With HSE06, we obtain for Ba2CuAgN (P4/mmm) a formation energy per atom of -0.21 eV per atom.
Calculations on LiYO2 (R-3m, rhombohedral) with r²SCAN yield a formation energy per atom of -3.12 eV per atom.
Calculations on HfZnIn2 (P4/mmm) with PET-OMAD-S (machine-learned potential) yield a formation energy per atom of -0.18 eV per atom.
With PBEsol, we obtain for AlRuMo4N2 (P-6m2, hexagonal) a formation energy per atom of -0.22 eV per atom.